DFT results

Formula, Space group, Case, Functional, Result, experiment
FeCaSrN2, No. 12, -, HSE, "computed direct gap E_g,dir 2.242 eV; maximum local spin moment 3.220 Bohr magnetons", -
TiCdN2, No. 122, -, HSE, "computed direct gap E_g,dir 3.694 eV; harmonic average of the effective mass of holes over crystal directions 0.908 m₀", -
Na2KP, No. 59, -, HSE, "computed direct gap E_g,dir 0.887 eV", -
pyrite-type RuS2, Pa-3, -, rev-vdW-DF2, "computed direct gap E_g,dir 0.779 eV", smallest direct gap 1.85 eV
Al5Ga2P4As3, No. 160, at the lattice parameters of In2Al5P4As3, HSE, "computed direct gap E_g,dir 2.090 eV", -
Cs4AuI2Cl, P-1, on the lattice of Rb4AuI2Cl, GGA-PBEsol, "computed direct gap E_g,dir 3.294 eV", -
C6H4ClNO, No. 4, -2% biaxial strain parallel to (100), HSE06+D3(BJ), "computed direct gap E_g,dir 2.049 eV", -
AgLiC2, No. 187, "+3% (0001) biaxial strain, out-of-plane dimension fixed", HSE12, "computed direct gap E_g,dir 3.847 eV; harmonic average of the effective mass of holes over crystal directions 1.305 m₀", -
α-stannous oxide, -, -, HISS, "computed direct gap E_g,dir 2.966 eV", smallest direct gap 2.27 eV
RbB3S5, No. 1, at the lattice parameters of KB3S5, BLYP+D3(BJ), "computed direct gap E_g,dir 2.613 eV", -
C18H10Cl2, No. 2, pressure: 3 GPa, vdW-DF-cx, "computed direct gap E_g,dir 1.013 eV", -
Au3TeSe3Br, No. 160, -, r2SCAN+D3(BJ), "computed direct gap E_g,dir 1.067 eV", -
Li8SF6, R-3, -, HSE12s, "computed direct gap E_g,dir 6.570 eV", -
Cd5S4Te, I-4, -, DFT-LDA, "computed direct gap E_g,dir 0.968 eV", "CdS0.8Te0.2 (alloy, wurtzite, P63mc): optical gap 2.0 eV (film, direct allowed transition, optical transmission)"
C38H22, No. 14, pressure: 0.5 GPa, HSE06+D3(BJ), "computed direct gap E_g,dir 1.970 eV; harmonic average of the effective mass of holes over crystal directions 3.091 m₀", -
C6F8O4, P-1, at 3 GPa, TPSSh, "computed direct gap E_g,dir 4.126 eV", -
LaK2SbTe3S, No. 6, -, r2SCAN+D3(BJ)+SOC, "computed direct gap E_g,dir 1.715 eV", -
PbSrTi2O6, P4/mmm, -, PBE0, "computed direct gap E_g,dir 4.144 eV", -
TiS2 (titanium(IV) sulfide), -, "2D form, at the lattice parameters of HfS2", HSE, "computed direct gap E_g,dir 1.441 eV", -
C2HgN2, No. 122, pressure: 2 GPa, optB86b-vdW, "computed direct gap E_g,dir 4.786 eV", -
NbCsI5Cl, No. 1, -, GW (G₀W₀@r2SCAN), "computed direct gap E_g,dir 1.709 eV", -
PtTi2S4Se2, No. 8, -, r2SCAN+D3(BJ), "computed direct gap E_g,dir 0.492 eV", -
Sr2TeSeV4O16, No. 12, pressure: 1.5 GPa, HSE, "computed direct gap E_g,dir 2.424 eV", -
SnBrI, Pnma, -, TM, "computed direct gap E_g,dir 2.452 eV", -